DFT results

* adsorbed Mo(C6H6) on Mo(321) with preadsorbed O at 16.2 atoms/nm², 1.11 nm² cell: RPBE//rev-vdW-DF2 (remark: the same calculation in rev-vdW-DF2 missed its lab check on clean surfaces; an adsorbed state may be short-lived) formation energy, ΔE_form, using solid Mo, CH4 gas and H2 gas as references 6.66 eV